| Compound | Theory | Remark | C-N distance in the transition state (breaking bond) [Å] | Magnitude of the transition state's imaginary frequency (rigid slab) [cm-1] | Net Bader charge on the adsorbate in the transition state [e] | Zero-point correction to the forward barrier [eV] |
|---|---|---|---|---|---|---|
| scission of surface-bound CH3NH into surface-bound CH3 and NH on the Al termination of θ-CuAl2(001) | rev-vdW-DF2 | - | 2.19 | 555 | -1.43 | -0.17 |
| the reaction CH3NH2* → CH3* + NH2* on Mo/N-terminated β-Mo2N(001) | rev-vdW-DF2 | - | 1.95 | 721 | -0.28 | -0.18 |
| bond-breaking step that turns adsorbed HCN into adsorbed CH plus nitrogen adatom on Al/Ir-terminated IrAl(110) | rev-vdW-DF2 | - | 2.05 | 373 | -1.78 | -0.05 |
| CH2N_ads → CH2_ads + N_ads step on the Ru/Si-terminated surface of CsCl-type RuSi(110) | rev-vdW-DF2 | - | 1.94 | 499 | -1.75 | -0.10 |
| decomposition of adsorbed CNH to adsorbed NH and adsorbed atomic carbon over the Si-terminated (021) surface of C49-phase TiSi2 (lattice constants a < c < b) | rev-vdW-DF2 | - | 1.84 | 406 | -2.65 | -0.06 |
| CH2N* → CH2* + N* on the Al-terminated Al3Ta(110) surface | rev-vdW-DF2 | - | 2.00 | 519 | -2.73 | -0.11 |
| the reaction CHNH* → CH* + NH* on Si-terminated ZrSi2(021) (axes c < a < b) | rev-vdW-DF2 | - | 1.93 | 431 | -2.03 | -0.11 |
| the reaction CCN* → C2* + N* on Si-terminated NbSi2(10-12) | rev-vdW-DF2 | - | 1.83 | 477 | -3.53 | -0.06 |
| CH3NH2* fragmentation step giving CH3* + NH2* on an Cu(111) slab | rev-vdW-DF2 | - | 2.14 | 505 | -0.18 | -0.16 |
| breakdown of CNH2 already adsorbed on nickel (111) into NH2* and adsorbed C | rev-vdW-DF2 | - | 2.18 | 264 | -0.62 | -0.05 |
| the reaction CH3NC* → CH3N* + C* on Al-terminated RuAl(100) | rev-vdW-DF2 | - | 2.44 | 103 | -3.05 | -0.07 |
| the reaction CCN* → C2* + N* on Si-terminated IrSi(011) (axes b < a < c) | rev-vdW-DF2 | a much lower path may exist | 2.06 | 454 | -1.53 | -0.06 |
| reaction CH3N(CH2)CH3* → N(CH3)2* + CH2* on Al-terminated γ-TiAl(110) | rev-vdW-DF2 | - | 1.93 | 420 | -1.20 | -0.14 |
| reaction CH2NH2* → CH2* + NH2* on Mo/Si-terminated tetragonal MoSi2(110) | rev-vdW-DF2 | - | 2.24 | 345 | -0.88 | -0.15 |
| elementary step CH3NH* + * → CH3* + NH* on Si-terminated CoSi2(111) | rev-vdW-DF2 | - | 2.24 | 459 | -0.94 | -0.16 |
| the reaction CNH* → NH* + C* on Mo(111) | rev-vdW-DF2 | - | 1.95 | 414 | -1.70 | -0.06 |
| breakdown of CH3NH already adsorbed on Al/Ni-terminated NiAl(110) into CH3* and NH* | rev-vdW-DF2 | - | 1.98 | 585 | -1.10 | -0.12 |
| breakdown of CHNH already adsorbed on Co/Si-terminated CoSi(100) into CH* and NH* | rev-vdW-DF2 | - | 2.11 | 321 | -1.56 | -0.10 |
| CH2N* → CH2* + N* on the Al-terminated Al3Ti(110) surface | rev-vdW-DF2 | - | 2.00 | 484 | -2.74 | -0.11 |
| cleavage of adsorbed CH3C(CH2)N into adsorbed CH3CCH2 and one N adatom on the N-terminated (10-11) face of epsilon-TaN | rev-vdW-DF2 | - | 2.12 | 312 | -1.77 | -0.09 |
| CNH2* → NH2* + C* on Si-terminated NiSi2(111) | rev-vdW-DF2 | - | 2.29 | 306 | -1.99 | -0.08 |
| CH2N* → CH2* + N* on the Si-terminated Mo3Si(110) surface | rev-vdW-DF2 | - | 1.97 | 550 | -1.98 | -0.11 |
| CHNH* → CH* + NH* on the Ni/Si-terminated NiSi(010) surface (b < a < c) | rev-vdW-DF2 | - | 2.16 | 307 | -1.97 | -0.10 |
| the reaction HCN* → CH* + N* on N/Ti-terminated TiN(100) | rev-vdW-DF2 | - | 2.19 | 365 | -0.96 | -0.03 |